Task: estimate the r2SCAN meta-GGA result for SrRuO3 [Pnma] (species: O2).
Answer: energy to give off O2 3.97 eV per molecule and mass that the first step gives off as O2 3.4 %

Q: What does r2SCAN meta-GGA give for K2Os2O9 [P-1, No. 2]?
A: The energy to give off O2 is 0.76 eV per molecule and the mass that the first step gives off as O2 is 2.7 %.